Computed values

According to a mean-field microkinetic model on RPBE//rev-vdW-DF2 (worse than guessing on published processes), thermal ALD of Mo5Si3 on Si-terminated Mo5Si3(110) using Mo(N(CH3)2)4 followed by SiH2Cl2 (doses: 10 Pa for 2 s then 100 Pa for 10 s, with 5 s purges) (remark: this model missed its lab check; growth from the precursor alone may be false; the model has no sink for the precursor's carbon, so any that stays limits growth; some by-products' volatility is assumed; no growth of Mo5Si3; that may be false, as this functional puts deposition too far uphill) has a net growth per cycle (GPC) of Mo at 100 °C of 0.00 atoms/nm², a net growth per cycle (GPC) of Si at 100 °C of 0.00 atoms/nm², a net growth per cycle (GPC) of Mo at 200 °C of 0.00 atoms/nm², a net growth per cycle (GPC) of Si at 200 °C of 0.00 atoms/nm², a net growth per cycle (GPC) of Mo at 300 °C of 0.00 atoms/nm² and a net growth per cycle (GPC) of Si at 300 °C of 0.045 atoms/nm².
According to HSE06, Rh substituting for Ge in tetragonal germanium dioxide (charge +1, spin 1, about D2h symmetry, nucleus: O with 2 Ge at 1.90 to 1.91 Å and 1 Rh at 1.92 Å, 1.92 Å from the atom with the most spin, mean of 2 alike) has a l = 1 component of the spin population in the atom's PAW sphere of 0.084 electrons.
According to transition-state theory on r2SCAN+rVV10, the reaction Si-O + CH3OH → Si-OCH3 + H-O of one molecule with one Si-O bond in Si27C18O45H54 model of porous organosilicate glass (SiCOH) with two methyls for every three silicon atoms (site selected as typical, Si–O distance 1.62 Å, first shell of 3 O and 1 C for the attacked Si and 2 Si for the leaving O, Si–O–Si = 139°) (remark: not checked against measurements; the glass is a bond-switching model; no tunnelling or back reaction) has a log10 prefactor (s⁻¹, incl. ZPE term, 900 °C) of 11.4.
According to B3LYP-D4/C-PCM, the third intermediate in the aqueous cleavage of the Si-O bond of Si(OSiH3)2(OH)-OH (a cluster model of SiO2) by HF2⁻ with NH4⁺ (3 further explicit waters, etchant at 1 mol/L, its parts already together, associative path; at this point: adduct) has a r(Si–O_leaving) of 1.890 Å, a new-bond length d(Si–F) of 1.711 Å and an angle between the newly bound group and the leaving group at the reaction center of 178 °.
At the DD-PBE0 on HSE06 geometries level, Hf substituting for Al paired with Zr substituting for Al in aluminum nitride (charge 0, spin 1, about Cs symmetry, nucleus: Al with 4 N at 1.87 to 1.92 Å, 4.67 Å from the atom with the most spin) (remark: the ground state is unsure; the isotropic part lacks core polarization) shows an isotropic hyperfine parameter a for ²⁷Al of 8.85 MHz and a b(²⁷Al) = (A∥ − A_iso)/2 of 0.47 MHz.
According to PBEsol on HSE06 geometries, Ag substituting for Si in 4H-silicon carbide (space group P63mc, hexagonal) (4H polytype, charge +1, spin 1, on the hexagonal site of Si, about C1 symmetry, nucleus: C with 4 Si at 1.88 to 1.89 Å, 2.9 Å from the atom with the most spin, mean of 2 alike) has a carbon-13 contact hyperfine coupling of 5.63 MHz, a b(¹³C) (where A∥ = a + 2b) of 2.18 MHz and a spin-up minus spin-down electron count in the atom's Voronoi cell of 0.041 electrons.
At the LAK on r2SCAN geometries level, an O atom (neighbours Ga at 1.88 Å (which has 3 O), In at 2.10 Å (5 O), In at 2.15 Å (5 O); 3.01 Å from the defect) at an O vacancy with one H 2.3 Å away (charge -1; as H on metal; the missing O was bonded to 1 In and 2 Ga; the metals nearest to the vacant site are Ga at 1.7 Å, In at 1.7 Å, Ga at 2.2 Å, Zn at 3.2 Å and In at 3.2 Å) in amorphous In-Ga-Zn oxide (In:Ga:Zn = 2:1:1) (remark: such values missed their lab check; a learned potential made the glass; it may ionize in a larger cell; metals trap two of the electrons, and in HSE06 such forms are almost never as stable as charge +1) shows a ¹⁷O NMR quadrupolar coupling parameter C_Q of 4.07 MHz and a quadrupolar asymmetry of 0.46.
According to r2SCAN+rVV10//rev-vdW-DF2, AlH2(acac) adsorbed on Al/Cu-terminated η2-CuAl(001) (axes b < c < a) (acac: acetylacetonate) (remark: the same calculation in rev-vdW-DF2 missed its lab check) has an adsorption energy ΔE_ads (exothermic negative) of -2.90 eV and a reaction energy to form it from solid aluminum and gaseous CH4, H2O and H2 of 2.02 eV.